Calculated properties

When a Ga atom (bonded to 5 O; 2.39 Å from the defect) at interstitial H (charge -1; as a hydroxyl; nearest metals Ga at 2.4 Å, Ga at 2.4 Å, Ga at 2.7 Å, Zn at 2.8 Å and Ga at 3.1 Å) in amorphous Ga-Zn mixed oxide with a molar Ga-to-Zn ratio of 2:1 is calculated with r²SCAN (remark: such values missed their lab check; a learned potential made the glass; metals trap two of the electrons; includes a lasting rearrangement of the glass), the ⁷¹Ga NMR quadrupolar coupling parameter C_Q is -19.9 MHz and the asymmetry ηQ of the quadrupole coupling tensor is 0.38.
When a surface Co atom (bonded to 9 Co, and to F of the adsorbate; 0.1 Å above the adsorbate-free surface's top heavy atom; one of 3 alike) beside adsorbed atomic F on adsorbate-free Co(0001) (adsorbate coverage of 1.19 per nm²) is calculated with PBEsol ΔSCF on r2SCAN+rVV10 geometries (remark: its lab check passed, but had no case like this; its calibration, in a metal, may not carry over; about the mean of a spin-split line), the Co 2p3/2 binding energy (referenced to the Fermi level, calibrated to one measured line) is 778.15 eV.
When the splitting of surface-bound SiHBr3 into surface-bound SiBr3 and one hydrogen adatom on the molybdenum/silicon-terminated (110) face of tetragonal MoSi2 is calculated with harmonic transition-state theory on RPBE//rev-vdW-DF2 (remark: it probably has a faster way to split; the saddle is mainly another motion than the bond's breaking), the log10(kf/s⁻¹) at 200 °C is 11.9, the log10(kf/s⁻¹) at 300 °C is 12.0, the log10(kf/s⁻¹) at 400 °C is 12.0, the log10 of the site-normalized backward rate constant in s⁻¹ at unit coverages, 300 °C is 9.8 and the log10 of the reactive uptake coefficient per gas-surface collision at T = 300 °C is 0.0.
When interstitial C near the interface of nitrided SiO2 on 4H-SiC(11-20) (0.9 Å into the 4H-SiC from interface 2, bonded to 1 C + 2 Si at charge +2, bonded to 4 Si at charge -2, Fermi level at the VBM of 4H-SiC, against graphite) is calculated with HISS (remark: one site in one model; its depth differs with its charge; not checked against measurements), the formation energy of the +2 charge state is 3.64 eV.
When the gas-phase protolysis Al(CH3)2(OH) + H2O → Al(CH3)(OH)2 + CH4 is calculated with PBE0-D3(BJ)//ωB97X-D3(BJ) (remark: the same calculation in ωB97M-V missed its lab check on activation energies), the ΔH‡ (298 K, singlet path, vs. separated reactants) is -17.8 kJ mol⁻¹.
When a Si atom (bonded to 1 F at 1.57 Å, 1 O at 1.66 Å and 2 N at 1.69 to 1.74 Å; bonded to the added F; 3.4 Å into the amorphous Si2N2O from the interface) at a Si dangling bond (backed by two N and one O) with added F (charge 0; 3.2 Å into the amorphous Si2N2O from the interface) in a stack of Si2N2O layer on the (001) surface of silicon is calculated with r2SCAN ΔSCF on HSE06 geometries (remark: atoms' shifts narrowly missed their lab check; one small model of the interface; the frozen core made Si's shifts 12% too large in test molecules; includes this model's interface dipole), the Si 2p core-level shift relative to the mean binding energy inside defect-free Si is 3.64 eV.
When an O atom (bonded to 2 In and 1 Ga at 1.78 to 2.14 Å) in amorphous In-Ga mixed oxide with a molar In-to-Ga ratio of 2:1 (defect-free, melt-quenched sample 8) is calculated with HSE06 on r2SCAN geometries (remark: such values missed their lab check; a learned potential made the glass), the ¹⁷O quadrupolar coupling constant C_Q is 5.52 MHz.
When a surface O atom (bonded to H and 2 Zr, and to Hf of the adsorbate; 0.2 Å above the adsorbate-free surface's top heavy atom) beside the adsorbed product of the step O-Hf(NEtMe)3* + H2O → O-Hf(NEtMe)2(OH)* + HNEtMe (earlier: Hf(NEtMe)4 binds at O-H and loses NEtMe as HNEtMe) on hydroxylated monoclinic ZrO2(001), with 7.5 bridging OH per nm² (coverage 0.93 per nm²) is calculated with HSE06 ΔSCF on r2SCAN+rVV10 geometries (remark: its lab check passed, but had no case like this; the product may have lower forms), the O 1s BE (vs. E_vac of the adsorbate-free surface, one-point calibration to experiment) is 537.17 eV and the ΔBE(O 1s) vs. the substrate peak is 2.12 eV.
We ran DD-r2SCAN on V_{Zn} in zinc blende ZnSe (ground-state structure at each charge state q) (remark: not checked against measurements) and found that its lowest principal value of the defect elastic dipole, q = -1, Fermi energy at the valence-band maximum (expansion positive) is -7.1 eV, its intermediate principal double-force moment of the defect (elastic dipole, positive = expansive), charge -1, Fermi level at the top of the valence band is -2.9 eV and its largest eigenvalue of the defect force-dipole tensor at charge -1, with the Fermi level at the valence band edge (positive when the defect expands the lattice) is -2.9 eV.
We ran detailed balance with unit sticking on r2SCAN+rVV10//rev-vdW-DF2 on CH2CHCCH on the mixed silicon/titanium-terminated Ti5Si3 (0001) surface (remark: the same calculation in rev-vdW-DF2 missed its lab check on binding energies; run without spin, with rev-vdW-DF2's change with spin added; the program warned about an electronic state) and found that its log₁₀ of the desorption rate coefficient in s⁻¹ at 200 °C is -33.1, its log₁₀ of the desorption rate coefficient in s⁻¹ at 300 °C is -24.0 and its log₁₀ of the desorption rate coefficient in s⁻¹ at 400 °C is -17.6.
We ran RPBE-D3//r2SCAN+rVV10 on CF2 adsorbed on α-cristobalite SiO2(101) with 4.9 Si-H per nm² (coverage 0.61 per nm², reacted: CHF2 (with H from the surface, on Si)) (remark: not checked against measurements; other products may be lower) and found that its E_ads for reactive adsorption from the gas phase (negative if exothermic) is -2.42 eV.
We ran ωB97M-V/SMD//B3LYP-D4 on the cleavage of the Sn–O bond by aqueous HF2⁻ in the Sn(OH)2F-OSn(OH)3 cluster model of SnO2 (3 additional explicit waters, etchant concentration 1 mol/L, via initial coordination of the entering group to the metal) (remark: this method missed its lab check; includes the metal's uptake of water; the metal may hold too few waters; forms with a further bridge, which can be much lower, were left out) and found that its ΔEel(separated reactants → product complex) is -233.9 kJ mol⁻¹.
We ran HSE on O-vacancy defect near the interface of an amorphous Y2O3 film on amorphous SiO2 (0.7 Å from interface 1 in a-Y2O3, coordinated by 1 Si and 3 Y) (remark: one site in one model) and found that its net spin moment of the cell at charge +2 is 0.00 Bohr magnetons and its shortest distance between Y atoms on opposite sides of the vacancy, charge state +2 is 3.56 Å.
When the reaction Al(C2H5)2(Cp)* → Al(C2H5)2* + (Cp)* on Al-terminated Ni2Al3(10-11) is calculated with optB88-vdW//rev-vdW-DF2 (remark: the same calculation in rev-vdW-DF2 missed its lab check; the barrier may be too low, as DFT didn't follow the whole path), the Ea,app (from the gas-phase reactant) is -1.77 eV.
We ran r2SCAN on r2SCAN+rVV10 geometries on a surface W atom (bonded to 10 W, and to 3 C and N of the adsorbate; level with the adsorbate-free surface's top heavy atom) beside intact adsorbed benzotriazole on adsorbate-free W(110) (adsorbate coverage of 0.88 per nm²) and found that its W Bader charge (ground state) is 0.33 e and its Bader atomic charge q(W) in the core-hole final state, hole charge counted is -0.23 e.
We ran HSE06 on r2SCAN+rVV10 geometries on ZrO2:Sr (Pca2₁, 6.25% cation-site substitution, 3.12% of O sites vacant for charge balance) (film constrained in plane to the (001) net of the polar phase, biaxially strained by 0%, own lowest-energy orientation, alloy modeled by one Zr30Sr2O62 SQS) (remark: not checked against measurements) and found that its computed VBM–CBM gap (counting any defect levels) is 5.04 eV.